Calculated properties

1. RuH in Fm-3m: linear response in PBEsol electron-phonon coupling constant λ 0.51
2. Sc2CuZn3 in R-3m: linear response in PBEsol electron-phonon coupling constant λ 0.45